A sheet of WSSe was studied in DFT-HSE06 (remark: doubtful), where its E_vac − E_CBM equals 3.8 eV.
An atomically thin sheet of Ga2SeS was studied in revPBE+D3(BJ) (remark: doubtful), where its E_vac − E_CBM equals 3.7 eV.
Within DFT (LDA), an atomically thin sheet of GeAs2STe3 (remark: doubtful) is found to have an E_vac − E_CBM of 4.9 eV.
Within DFT-PBE, an atomically thin sheet of gallium monosulfide (+0.75% in-plane uniaxial strain perpendicular to the shortest lattice vector) is found to have an E_vac − E_CBM of 3.6 eV.